Y3AlO6(010) surface in Cm, film thickness 6.9 Å by PBEsol → γ_surf 0.81 J m⁻²
Y2Sc2AlN5 in Cm by r²SCAN → a-axis lattice constant 10.73 Å, lattice parameter b 3.226 Å, c 8.027 Å
Ga5AlN6 in Cm by HSE06@PBE → computed largest energy gap near the Fermi level 3.301 eV, computed occupied-unoccupied gap 3.301 eV
ditungsten boride in I4/mcm, tungsten-site manganese, on 1 of 16 sublattice sites by PBEsol → near-Fermi-level density of states (DOS, window half-width ≈ 0.4 eV) 0.548 states/eV per atom, spin polarization ratio near the Fermi energy -2.59 %, net μ_spin per cell 1.611 μ_B, largest single-site spin moment (m_max) 1.505 μ_B
InGaS3 in R3c by PBEsol → bulk modulus K 87 GPa
CoSi, (001) film, about 9 Å thick, with Fe for the outermost Co by PBE (remark: doubtful) → WF 4.34 eV
IrCu3Al5 in Imm2 by PBEsol → mean atomic volume 14.5 Å³/atom
rock-salt AgCl in Fm-3m by LDA → computed band gap 0.60 eV [measured: band gap 3.2 eV (indirect)]
Ta2MoReS8 in Cm, 2D sheet, 1 monolayer by PBE+D3(BJ) → near-Fermi-level density of states (DOS, window half-width ≈ 0.2 eV) 0.355 states/eV per atom
Ca4BiSbO in Cmcm by LDA → harmonic average of the effective mass of holes over crystal directions 0.206 m_e
Si3CSn2(010) surface in Imm2, film thickness 11.8 Å by AM05 → WF 4.22 eV
anatase (titanium dioxide), (110)-oriented surface, film thickness 8.0 Å by PBEsol → avg. NN distance r_NN 1.825 Å, separation of the film's two opposite outermost atomic planes 6.991 Å, minimum distance between any two atoms 1.780 Å
Sr2SeS in P4/nmm by HSE06 → computed largest energy gap near the Fermi level 3.136 eV, computed occupied-unoccupied gap 3.136 eV
GeSnO4 in Cmmm, V substituting for Ge, 1 in 4 by r²SCAN+D3(BJ)-ATM → net μ_spin per cell 1 μ_B, largest single-site spin moment (m_max) 0.799 μ_B
Pt7PdGeSi7 in Pm, neutral Si vacancy (site 4 of 5), 32-atom cell, from the pure elements by PBEsol → formation energy E_f 1.19 eV
Cd2Zn2Se2TeS in P3m1, neutral vacancy on the zinc sublattice (next to 3 S and 1 Se), 32-site supercell, all Δμ = 0 relative to the elemental phases by PET-OMat-S (machine-learned potential) → formation energy E_f 2.80 eV
Cd2HgS2Te in P3m1, sulfur-site phosphorus (next to 3 Cd and 1 Hg), on 1 of 8 sublattice sites by PBE+D3(BJ) (remark: doubtful: the moment doesn't fit the electron count, so bands are partly filled on this k-mesh) → computed occupied-unoccupied gap 0.000 eV
PbSi3Ge2Sn2 in Fmm2 by PBEsol → near-Fermi-level density of states (DOS, window half-width ≈ 0.4 eV) 0.098 states/eV per atom, Si2GeSn–Pb2GeSn mixing energy (Pmm2 endmembers as reference) 41.74 meV per atom
Ti3Co3GeSi2 in P-62m by MACE-MPA-0 (machine-learned potential) → stiffness matrix element C44 115.8 GPa, VRH Poisson's ratio 0.316
orthorhombic Cu2GeSe3 in Imm2, (010) surface, 5.9 Å film by PBE → avg. NN distance r_NN 2.364 Å, separation of the film's two opposite outermost atomic planes 4.167 Å, minimum distance between any two atoms 2.359 Å
Mg2Sn2As3(11-20) surface in R3m, film thickness 6.1 Å by r²SCAN → near-Fermi-level density of states (DOS, window half-width ≈ 0.2 eV) 0.245 states/eV per atom
CoCu2(110) surface in I4/mmm, film thickness 3.5 Å by r²SCAN → net magnetic moment μ 0.63 Bohr magnetons per atom
GeSiO4 in Cmmm, under +1.6% of biaxial strain in the (001) plane ({001} on the underlying tetragonal axes) by PBE → computed largest energy gap near the Fermi level 2.530 eV, computed occupied-unoccupied gap 2.530 eV
CaHg in Cmmm, neutral calcium-on-mercury antisite defect, (110)-oriented, in-plane biaxial strain of +1%, supercell size 32 atoms by PBE+D3(BJ) → near-Fermi-level density of states (DOS, window half-width ≈ 0.4 eV) 0.615 states/eV per atom